DFT results

transition-state theory on r2SCAN+rVV10 gives the reaction Al-O + H2O → Al-OH + H-O of one molecule with one Al-O bond in a-LaAlO3 (one site chosen for a low-lying TS, bond length 1.71 Å, attacked Al neighbors: 4 O, leaving O neighbors: 1 Al + 2 La, angles to the bond: 128°, 130°) (remark: not checked against measurements; a learned potential made the glass; other bonds change too; includes the molecule's move from another atom, where it may react more easily; rough, as the saddle's unstable mode wasn't resolved; the attacked bond doesn't fully break; no tunnelling or back reaction) a log10 of the pre-exponential factor in s⁻¹ at 25 °C, including the zero-point contribution of 13.2, a log10 of the pre-exponential factor in s⁻¹ at 400 °C, including the zero-point contribution of 13.0 and a log10 of the pre-exponential factor in s⁻¹ at 900 °C, including the zero-point contribution of 12.9.
transition-state theory on r2SCAN+rVV10 gives the reaction La-O + CH3OH → La-OCH3 + H-O of one molecule with one La-O bond in amorphous La2Si2O7 (at one 2.16 Å bond picked for a low transition state and for a low product, with the attacked La bonded to 6 O, and the leaving O to 3 La at angles of 127° and 138° to the bond) (remark: not checked against measurements; a learned potential made the glass; other bonds change too; the attacked bond doesn't fully break; the starting state may be no true minimum; no tunnelling or back reaction) a log10 of the pre-exponential factor in s⁻¹ at 25 °C, including the zero-point contribution of 13.8, a log10 of the pre-exponential factor in s⁻¹ at 400 °C, including the zero-point contribution of 12.9 and a log10 of the pre-exponential factor in s⁻¹ at 900 °C, including the zero-point contribution of 12.6.
transition-state theory on r2SCAN+rVV10 gives the reaction S-S + CH3OH → S-OCH3 + H-S of one molecule with one S-S bond in a-GeS2 (at one 2.06 Å bond picked as typical, with the attacked S bonded to 1 S and 1 Ge, and the leaving S to 2 S at an angle of 107° to the bond) (remark: not checked against measurements; a learned potential made the glass; no tunnelling or back reaction) a log10 of the pre-exponential factor in s⁻¹ at 900 °C, including the zero-point contribution of 12.2.